DFT results

Formula	Case	Theory	Remark	Result
dried amorphous SiO2, with strained, exposed Si and 1.4 free OH per nm²	reaction PH2(tBu) → PH(tBu)* + H* (opening one of the surface's Si-O bonds; PH2(tBu) = (tert-butyl)phosphine), 1.45 nm² cell	rev-vdW-DF2//r2SCAN+rVV10	r2SCAN+rVV10 missed its lab check on barriers; one patch of a glass that a learned potential made; the slab has a lower form	E$_{a}$ from the adsorbed state 1.36 eV; apparent barrier (transition state vs. separated reactants) 0.18 eV
H-covered Si(110) with one adatom bound to each topmost Si	etch step (*Si)(*SiH)SiF2 + HF(g) + H2O(g) → (*SiH)SiF3 + *SiH + H2O(g) (HF breaking the Si-Si back bond, with H2O as the proton's relay; once the site has reacted with 1 HF), 1.25 nm² supercell	HSE06-D3(BJ)//r2SCAN+rVV10	r2SCAN+rVV10 missed its lab check on barriers	energy barrier from the adsorbed reactants to the transition state 0.87 eV; E(TS) − E(separated reactants) 0.06 eV; reverse barrier height measured from the adsorbed product state 1.81 eV; effective activation energy E$_{a}$,eff (largest rise from any state to any subsequent state, desorption included) 0.87 eV